otherwise chlorine-covered silicon (001)-(2×1) surface, reaction SiH4(g) → SiH3* + H* (dissociative adsorption) at the two atoms of one dimer (bare Si and bare Si), surface supercell of 2.36 nm² | transition-state theory on HSE06-D3(BJ)//r²SCAN+rVV10 (remark: r2SCAN+rVV10 missed its lab check on barriers) | log rate (base 10, s⁻¹ per free site) with the gas at 1 Torr as the initial state, at 800 °C 4.5 | log rate (base 10, s⁻¹ per free site) with the gas at 1 Torr as the initial state, at 1000 °C 4.3 | base-10 logarithm of the rate constant (s⁻¹) at 400 °C, with the adsorbed state as the initial state 10.5 | base-10 logarithm of the rate constant (s⁻¹) at 600 °C, with the adsorbed state as the initial state 10.9 | base-10 logarithm of the rate constant (s⁻¹) at 800 °C, with the adsorbed state as the initial state 11.2 | base-10 logarithm of the rate constant (s⁻¹) at 1000 °C, with the adsorbed state as the initial state 11.4